DFT results

DFT (PBEsol) run on CdAl2Te4 (P-42m, tetragonal) finished: static dielectric constant = 11